r2SCAN predicts that Be$_{2}$ZnF$_{6}$ (C222) (+2.4% isotropic strain within the (001) plane) has a longest Be–X distance (X = first-shell neighbor) of 1.557 Å and a strain component in the direction normal to (001) of -3.555 %. r2SCAN+D3(BJ) gives α-BeCl2 (Ibam) (+3% uniaxial strain along [001]) a longest Be–X distance (X = first-shell neighbor) of 2.037 Å and a mean ε$_{trans}$ of -0.464 %. PBE gives BeZnO$_{2}$ (Pmn2$_{1}$) a longest Be–X distance (X = first-shell neighbor) of 1.752 Å. r2SCAN gives HgBe$_{3}$S$_{2}$Se$_{2}$ (Pmm2) (-2% isotropic strain within the (010) plane) a longest Be–X distance (X = first-shell neighbor) of 2.244 Å and a strain component in the direction normal to (010) of 1.395 %. PBE+D3(BJ) predicts that Be3CS (P3m1) (-3.6% biaxial strain in the (0001) plane) (remark: doubtful) has a longest Be–X distance (X = first-shell neighbor) of 2.351 Å. PBEsol predicts that Be2ZnCdO4 (Pm) (-1.5% uniaxial strain along [100]) has a longest Be–X distance (X = first-shell neighbor) of 1.753 Å and a mean ε$_{trans}$ of 0.391 %.